V_O–N complex near the a-HfO2/a-InGa3Zn2O8 interface, a-HfO2 side of interface 1, d = 5.8 Å | HISS (remark: one site in one model; includes a wider rearrangement of the stack; the same calculation in HSE06 missed its lab check) | +4/+2 CTL referenced to the VBM of amorphous InGa3Zn2O8 2.93 eV | +2/-1 CTL referenced to the VBM of amorphous InGa3Zn2O8 3.22 eV
V_O–H complex near the a-Al2O3/a-InGa3Zn2O8 interface, a-InGa3Zn2O8 side of interface 1, d = 2.6 Å | TASK (remark: one site in one model; the glass itself may hold the carrier; the passivant doesn't stay bonded at the defect; includes a wider rearrangement of the stack; the same calculation in HSE06 missed its lab check) | +3/+1 CTL referenced to the VBM of amorphous InGa3Zn2O8 1.96 eV